crystal  symmetry  case  theory  remark  result
monoclinic ordered W0.6Mo0.4S2  No. 8  two-dimensional crystal, 1 layer  r2SCAN+D3(BJ)  -  VBM depth below vacuum 6.0 eV
tetragonal Ga4 Ni3 Ru1 Y2  No. 115  Sn dopant on a Ga site (site 2 of 3), 1 in 16  SG4  -  average DOS within approximately ±0.4 eV of the Fermi level 0.590 states/eV per atom
tetragonal Ge2 Mn1  No. 140  Co dopant on a Mn site, 1 in 8  PBEsol+DMFT  doubtful: the result may owe much to the strain of another method's geometry  max. long-lived d moment (PM state) 2.841 μ_B; largest instantaneous d-shell magnetic moment 3.167 μ_B
tetragonal Cd1 Cs2 Mg1 P2  No. 115  neutral F interstitial, 24-atom cell, from the pure elements  LDA  doubtful: it includes the strain energy of another functional's geometry  defect formation enthalpy ΔHf -3.9 eV
Sb6S4Te5  Cm  sheet, 1 layer  mBEEF  -  calculated band gap Eg 0.9 eV
tetragonal In1 La2 Pt3 Zn4  No. 115  neutral La self-interstitial, 30-atom cell, from the pure elements  MS-PBEl  doubtful: it includes the strain energy of another functional's geometry  defect formation enthalpy ΔHf 2.9 eV
monoclinic Mg2 N3 Ta1  No. 12  (0 1 0) facet, 13.9 Å film  r2SCAN  -  mean nearest-neighbour distance 2.073 Å; geometric slab thickness excluding atomic radii 12.54 Å; shortest interatomic contact 1.976 Å
rhombohedral Li2 Mg1 N2 Zn1  No. 160  -  r2SCAN  -  formation enthalpy -0.6 eV per atom
Ca2Pd6Sb  C2/m  Au substituting for Pd (10-fold site), 1 in 24  rMS-RPBEl  doubtful: it includes the strain energy of another functional's geometry  substitutional energy 0.0 eV
orthorhombic Cu2 Mn1 Se4 Si1  No. 31  Bi dopant on a Si site, 1 in 4  LDA  doubtful: it includes the strain energy of another functional's geometry  substitutional energy 1.2 eV
monoclinic Co3 Cr12 Nb4 Ni1 Ta4  No. 12  -  SevenNet-l3i5 (machine-learned potential)  -  Voigt–Reuss–Hill shear modulus 62.69 GPa; Young's modulus E in the Hill approximation 171.4 GPa; Γ-point frequency of the computational cell's topmost phonon branch 335.3 cm^-1; ΔE_mix vs. P2/m TaNbCr3Co and P2/m TaNbCr3Ni 0.129 meV/atom; isotropic Poisson ratio (VRH) 0.367; vL (polycrystal) 5.486 km s⁻¹
orthorhombic Au1 Ni2 Zn1  No. 59  -  PBEsol  -  formation enthalpy -0.1 eV per atom
Ti4Nb2CN5  C2/m  (100) surface, 4.5 Å film  PBEsol  -  E_surf 2.8 J/m²
rhombohedral Ba1 Cu1  No. 166  neutral vacant Cu site, 28-atom cell, Ba-rich  WC  doubtful: it includes the strain energy of another functional's geometry  defect formation enthalpy ΔHf 0.8 eV
Sc5Fe  C2/m  (100) surface, 15.3 Å film  r2SCAN  -  E_surf 1.1 J/m²
tetragonal Ba1 In3 Sr2  No. 123  (1 1 0) facet, 8.6 Å film  HSE12s  -  vacuum work function 3.1 eV